First-principles data

| compound | symmetry | system | method | result |
|---|---|---|---|---|
| lithium arsenide | Immm, no. 71 | - | GW (G0W0 from HSE06) | calculated energy band gap 1.91 eV |
| Al3 Fe1 Ir4 | P4/mmm, no. 123 | neutral antisite Fe on the Al sublattice (site 3 of 3), 32-atom simulation cell | r2SCAN | average outward displacement of the defect's nearest neighbors 0.007 Å; displacement d_max of the most displaced host atom 0.007 Å |